Simulation summary

When monoclinic AlAgIrLa₂ (P2₁/m, monoclinic) is calculated with r2SCAN meta-GGA, the stiffness coefficient c11 is 62.6 GPa, the stiffness coefficient c12 is 55.5 GPa, the stiffness coefficient c13 is 51.9 GPa, the stiffness coefficient c22 is 94.1 GPa, the stiffness coefficient c23 is 49.2 GPa and the stiffness coefficient c33 is 73.2 GPa.
When orthorhombic Ga₂ZnNi (Cmcm, orthorhombic) is calculated with r2SCAN meta-GGA, the unscreened free-carrier plasma energy ħω_p is 5.67 eV, the minimum principal-axis bare plasma energy ħω_p,min is 5.33 eV, the lowest plasmon frequency is 15.25 eV, the solar absorptance at zero transmittance is 38 %, the fraction of daylight transmitted by a 10-nm-thick film is 13 % and the width of the hyperbolic frequency range is 0.00 eV.
When tetragonal IrRh₆Mn (P4/mmm, tetragonal) is calculated with HSE06 hybrid DFT, the theoretical E_g is 0.00 eV.
We ran r2SCAN meta-GGA on Tm5Pd2In4 (Pbam) and found that its ρλ along the worst axis is 46.4 ×10⁻¹⁶ Ω m².
We ran r2SCAN meta-GGA on cubic ZnIrNiTi (F4̄3m, cubic) and found that its real part ε_1 of the complex permittivity for 633 nm light is 6.4 and its absorptive part ε_2 of the complex permittivity for 633 nm light is 18.
When rhombohedral Sc₈P₃Te₃S (R3̄m, rhombohedral) is calculated with r2SCAN meta-GGA, the λ at the reflectance dip is 480 nm and the reflectivity at the dip is 31 %.
We ran r2SCAN meta-GGA on monoclinic Ti₂La₆O₅S₈ (P2₁/m, monoclinic) and found that its density of states effective mass for electrons is 4.2 m_0, its effective density of states at the conduction band edge at 300 K is 2.2e+20 cm^-3, its energy separation between the two lowest conduction bands is 0.01 eV, its m_h is 1.4 m_0, its valence-band density-of-states effective mass is 1.6 m_0 and its effective density of states in the valence band at 300 K is 5e+19 cm^-3.
When triclinic AlHTe (P1, triclinic) is calculated with r2SCAN+rVV10, the ⟨q_Bader⟩(H) is -0.01 e and the ⟨q_Bader⟩(Te) is -1.33 e.
We ran r2SCAN+rVV10 on orthorhombic CdTl₂Br₄ (Pbam, orthorhombic) and found that its conduction-band effective mass is 0.73 m_0.
We ran r2SCAN+rVV10 shifted to the HSE06 gap on tetragonal GaYPbCl₆ (P4₂nm, tetragonal) and found that its real part of the refractive index at 589 nm with the electric field perpendicular to c is 1.96 and its index of refraction along c at a wavelength of 589 nm is 2.00.
When tetragonal Pd₇Ta (I4/mmm, tetragonal) is calculated with r2SCAN meta-GGA, the Pd–Pd nearest-neighbor distance is 2.72 Å and the first-neighbor distance r(Ta–Pd) is 2.72 Å.
We ran r2SCAN meta-GGA on tetragonal Ir₂HfSi₂ (P4/nmm, tetragonal) and found that its avg. Im ε_inter for λ from 800 to 2500 nm is 24.
When orthorhombic AlGaSc (Immm, orthorhombic) is calculated with r2SCAN meta-GGA, the mean Sc Bader volume is 12.1 Å^3, the mean Ga Bader volume is 24.9 Å^3 and the mean Al Bader volume is 16.3 Å^3.
When cubic Ir₂MgGe (Fm3̄m, cubic) is calculated with r2SCAN meta-GGA, the plasma frequency is 2.95 eV, the RMS Fermi velocity is 4.38 ×10⁵ m/s and the ρλ is 27.1 ×10⁻¹⁶ Ω m².
When hexagonal Ga₂VZr₆ (P6̄2m, hexagonal) is calculated with r2SCAN meta-GGA, the total magnetic moment per atom is 0.08 μB per atom.
When Ba4CuRe2O12 (C2/m) is calculated with r2SCAN shifted to the HSE06 gap, the refractive index for 589 nm light polarised at an angle of 44° to the a-axis is 2.26, the n at 589 nm along the indicatrix axis 27° from the crystallographic c axis is 2.32 and the refractive index at 589 nm for light polarized along b is 2.35.